DFT results

| crystal | case | functional | remark | result |
|---|---|---|---|---|
| non-crystalline In-Zn oxide of metal composition In:Zn = 1:5 | Zn atom (bonded to 4 O; to 5 O without the defect; 2.47 Å from the defect) at interstitial H (charge -1; as a hydroxyl; nearest metals Zn at 2.3 Å, Zn at 2.3 Å, Zn at 2.5 Å, Zn at 2.5 Å and In at 2.6 Å) | r2SCAN meta-GGA | such values missed their lab check; a learned potential made the glass; it may ionize in a larger cell; metals trap two of the electrons, and in HSE06 such forms are almost never as stable as charge +1 | C_Q(⁶⁷Zn) -24.6 MHz; electric-field-gradient (EFG) asymmetry η 0.72 |
| amorphous In-Ga-Zn oxide (In:Ga:Zn = 2:1:2) | Zn atom (bonded to 4 O; 2.88 Å from the defect) at an O vacancy (charge 0; the missing O was bonded to 2 In and 2 Ga; nearest metals In at 1.9 Å, Ga at 2.1 Å, Ga at 2.2 Å, In at 2.4 Å and Zn at 2.9 Å) | r2SCAN meta-GGA | such values missed their lab check; a learned potential made the glass; it may ionize in a larger cell | C_Q(⁶⁷Zn) 29.2 MHz; electric-field-gradient (EFG) asymmetry η 0.54 |
| amorphous mixed oxide of indium, gallium and zinc in the atomic proportions 2:3:1 | Zn atom (bonded to 4 O at 1.88 to 2.03 Å), pristine, quenched model 7 | r2SCAN with semicore states | such values missed their lab check; a learned potential made the glass | C_Q(⁶⁷Zn) -21.6 MHz |
| non-crystalline Ga-Zn oxide of metal composition Ga:Zn = 2:1 | Zn atom (bonded to 4 O; 3.09 Å from the defect) at interstitial H (charge +1; as a hydroxyl; nearest metals Ga at 2.3 Å, Zn at 2.6 Å, Zn at 2.6 Å, Ga at 3.1 Å and Zn at 3.1 Å) | HSE06 on r2SCAN geometries | such values missed their lab check; a learned potential made the glass | C_Q(⁶⁷Zn) -24.8 MHz |
| amorphous mixed oxide of indium, gallium and zinc in the atomic proportions 1:1:4 | Zn atom (neighbours O at 1.92, 2.00 and 2.02 Å; H at 1.67 Å; nearest metal Zn at 2.86 Å; 1.67 Å from the defect) at interstitial H (charge -1; as H on metal; nearest metals Zn at 1.7 Å, In at 2.0 Å, Zn at 2.8 Å, In at 3.3 Å and Zn at 3.4 Å) | LAK on r2SCAN geometries | such values missed their lab check; a learned potential made the glass; usually not the lowest form at this charge | C_Q(⁶⁷Zn) 26.8 MHz; electric-field-gradient (EFG) asymmetry η 0.45 |
| amorphous In-Ga-Zn oxide (In:Ga:Zn = 2:1:3) | Zn atom (bonded to 4 O and 1 H; to 4 O without the defect; 1.89 Å from the defect) at an O vacancy holding one H (charge +1; as H on metal; the missing O was bonded to 1 Ga and 2 Zn; nearest metals Ga at 1.8 Å, Zn at 1.9 Å, Zn at 2.1 Å, Zn at 2.9 Å and Ga at 3.3 Å) | LAK on r2SCAN geometries | such values missed their lab check; a learned potential made the glass | C_Q(⁶⁷Zn) -18.2 MHz |
| amorphous Ga-Zn oxide (Ga:Zn = 1:2) | Zn atom (with a share of the trapped electrons; neighbours O at 2.02, 2.07 and 2.17 Å; nearest metal Zn at 2.40 Å; 3.74 Å from the defect) at interstitial H (charge -1; as a hydroxyl; nearest metals Ga at 2.4 Å, Ga at 2.5 Å, Zn at 2.8 Å, Ga at 2.8 Å and Zn at 3.3 Å) | HSE06 on r2SCAN geometries | such values missed their lab check; a learned potential made the glass; it may ionize in a larger cell; metals trap two of the electrons, and in HSE06 such forms are almost never as stable as charge +1; includes a lasting rearrangement of the glass; the sign means little, as η is near 1 | C_Q(⁶⁷Zn) 17.6 MHz; electric-field-gradient (EFG) asymmetry η 0.97 |
| amorphous In-Zn oxide (In:Zn = 1:3) | Zn atom (bonded to 4 O; 3.51 Å from the defect) at an O vacancy (charge +2; the missing O was bonded to 4 Zn; nearest metals Zn at 2.2 Å, Zn at 2.4 Å, Zn at 2.5 Å, Zn at 2.8 Å and Zn at 3.5 Å) | LAK on r2SCAN geometries | such values missed their lab check; a learned potential made the glass | C_Q(⁶⁷Zn) -15.5 MHz |
| non-crystalline In-Zn oxide of metal composition In:Zn = 2:1 | Zn atom (bonded to 4 O; 3.77 Å from the defect) at interstitial H (charge +1; as a hydroxyl; nearest metals In at 2.6 Å, In at 2.7 Å, In at 2.7 Å, Zn at 2.8 Å and In at 2.9 Å) | LAK on r2SCAN geometries | such values missed their lab check; a learned potential made the glass; includes a lasting rearrangement of the glass | C_Q(⁶⁷Zn) 36.2 MHz |
| non-crystalline Ga-Zn oxide of metal composition Ga:Zn = 1:5 | Zn atom (bonded to 4 O; 3.53 Å from the defect) at an O vacancy holding one H (charge +1; as H on metal; the missing O was bonded to 1 Ga and 2 Zn; nearest metals Ga at 1.8 Å, Zn at 1.9 Å, Zn at 2.4 Å, Zn at 3.3 Å and Zn at 3.6 Å) | HSE06 on r2SCAN geometries | such values missed their lab check; a learned potential made the glass | C_Q(⁶⁷Zn) -23.7 MHz |
| amorphous mixed oxide of indium, gallium and zinc in the atomic proportions 4:2:3 | Zn atom (bonded to 4 O; 2.33 Å from the defect) at an O vacancy with one H 3.4 Å away (charge -1; as H on metal; the missing O was bonded to 1 In, 1 Ga and 2 Zn; the metals nearest to the vacant site are In at 1.4 Å, In at 2.1 Å, In at 2.1 Å, Zn at 3.0 Å and Ga at 3.4 Å) | LAK on r2SCAN geometries | such values missed their lab check; a learned potential made the glass; metals trap two of the electrons, and in HSE06 such forms are almost never as stable as charge +1 | C_Q(⁶⁷Zn) 32.5 MHz |
| non-crystalline In-Zn oxide of metal composition In:Zn = 1:2 | Zn atom (bonded to 4 O; 3.40 Å from the defect) at interstitial H (charge -1; as H on metal; nearest metals In at 1.9 Å, Zn at 2.0 Å, In at 2.2 Å, In at 3.2 Å and In at 3.2 Å) | HSE06 on r2SCAN geometries | such values missed their lab check; a learned potential made the glass; usually not the lowest form at this charge | C_Q(⁶⁷Zn) 5.1 MHz |
| amorphous mixed oxide of indium, gallium and zinc in the atomic proportions 1:3:6 | Zn atom (bonded to 5 O; to 4 O without the defect; 2.40 Å from the defect) at interstitial H (charge -1; as a hydroxyl; nearest metals Zn at 2.4 Å, In at 2.6 Å, Ga at 2.6 Å, Ga at 2.6 Å and Zn at 2.7 Å) | r2SCAN meta-GGA | such values missed their lab check; a learned potential made the glass; metals trap two of the electrons, and in HSE06 such forms are almost never as stable as charge +1 | C_Q(⁶⁷Zn) -36.8 MHz; electric-field-gradient (EFG) asymmetry η 0.28 |
| amorphous InGaZnO4 generated with a cooling rate of 270 K/ps | Zn atom (bonded to 4 O; 3.88 Å from the defect) at an O vacancy with one H 3.0 Å away (charge -1; as H on metal; the missing O was bonded to 1 In, 1 Ga and 1 Zn; the metals nearest to the vacant site are Zn at 1.6 Å, In at 2.0 Å, Ga at 2.5 Å, Zn at 3.1 Å and Zn at 3.5 Å) | LAK on r2SCAN geometries | such values missed their lab check; a learned potential made the glass; it may ionize in a larger cell; metals trap two of the electrons, and in HSE06 such forms are almost never as stable as charge +1; includes a lasting rearrangement of the glass; the sign means little, as η is near 1 | C_Q(⁶⁷Zn) 30.0 MHz |
| amorphous In-Zn oxide (In:Zn = 1:1) | Zn atom (neighbours O at 1.89, 1.97 and 2.06 Å; H at 1.60 Å; nearest metal Zn at 2.80 Å; 1.6 Å from the defect) at interstitial H (charge -1; as H on metal; nearest metals Zn at 1.6 Å, In at 2.0 Å, Zn at 2.4 Å, Zn at 2.7 Å and Zn at 3.1 Å) | LAK on r2SCAN geometries | such values missed their lab check; a learned potential made the glass; usually not the lowest form at this charge; includes a lasting rearrangement of the glass; the sign means little, as η is near 1 | C_Q(⁶⁷Zn) -19.3 MHz; electric-field-gradient (EFG) asymmetry η 0.98 |
| amorphous Ga-Zn oxide (Ga:Zn = 1:1) | Zn atom (neighbours O at 1.93, 1.98, 2.23 and 2.36 Å; H at 1.69 Å; nearest metal Zn at 2.74 Å; 1.69 Å from the defect) at interstitial H (charge -1; as H on metal; nearest metals Zn at 1.7 Å, Zn at 1.7 Å, Zn at 2.8 Å, Zn at 3.1 Å and Ga at 3.2 Å) | HSE06 on r2SCAN geometries | such values missed their lab check; a learned potential made the glass; usually not the lowest form at this charge | C_Q(⁶⁷Zn) 23.4 MHz; electric-field-gradient (EFG) asymmetry η 0.60 |
| amorphous In-Ga-Zn oxide (In:Ga:Zn = 1:2:1) | Zn atom (bonded to 4 O; 3.89 Å from the defect) at an O vacancy (charge 0; the missing O was bonded to 1 In, 1 Ga and 1 Zn; nearest metals Ga at 1.6 Å, Zn at 1.8 Å, In at 2.5 Å, Zn at 3.2 Å and Ga at 3.3 Å) | HSE06 on r2SCAN geometries | such values missed their lab check; a learned potential made the glass | C_Q(⁶⁷Zn) 24.3 MHz |
| amorphous mixed oxide of indium, gallium and zinc in the atomic proportions 3:2:1 | Zn atom (bonded to 4 O; 3.39 Å from the defect) at an O vacancy holding one H (charge -1; as H on metal; the missing O was bonded to 2 In and 1 Ga; nearest metals In at 1.9 Å, In at 2.1 Å, Ga at 2.4 Å, Ga at 3.3 Å and Ga at 3.4 Å) | LAK on r2SCAN geometries | such values missed their lab check; a learned potential made the glass; it may ionize in a larger cell; metals trap two of the electrons, and in HSE06 such forms are almost never as stable as charge +1 | C_Q(⁶⁷Zn) 7.6 MHz |
| amorphous mixed oxide of indium, gallium and zinc in the atomic proportions 1:1:2 | Zn atom (bonded to 4 O; 3.67 Å from the defect) at interstitial H (charge -1; as H on metal; nearest metals Ga at 1.7 Å, Zn at 2.2 Å, In at 2.2 Å, Zn at 2.8 Å and In at 3.1 Å) | HSE06 on r2SCAN geometries | such values missed their lab check; a learned potential made the glass; usually not the lowest form at this charge | C_Q(⁶⁷Zn) 16.7 MHz |
| amorphous mixed oxide of indium, gallium and zinc in the atomic proportions 5:1:6 | Zn atom (neighbours O at 1.99, 1.99, 2.12 and 2.41 Å; H at 1.69 Å; nearest metal In at 2.97 Å; 1.69 Å from the defect) at interstitial H (charge -1; as H on metal; nearest metals Zn at 1.7 Å, Zn at 1.9 Å, In at 2.3 Å, Zn at 2.5 Å and Zn at 3.1 Å) | HSE06 on r2SCAN geometries | such values missed their lab check; a learned potential made the glass; usually not the lowest form at this charge; includes a lasting rearrangement of the glass | C_Q(⁶⁷Zn) 22.5 MHz; electric-field-gradient (EFG) asymmetry η 0.82 |
| amorphous mixed oxide of indium, gallium and zinc in the atomic proportions 1:4:1 | Zn atom (bonded to 5 O; to 4 O without the defect; 3.08 Å from the defect) at an O vacancy with one H 2.6 Å away (charge -1; as H on metal; the missing O was bonded to 1 In and 2 Ga; the metals nearest to the vacant site are Ga at 1.4 Å, In at 1.9 Å, Ga at 2.1 Å, Zn at 3.1 Å and Ga at 3.4 Å) | LAK on r2SCAN geometries | such values missed their lab check; a learned potential made the glass; metals trap two of the electrons, and in HSE06 such forms are almost never as stable as charge +1 | C_Q(⁶⁷Zn) 15.8 MHz |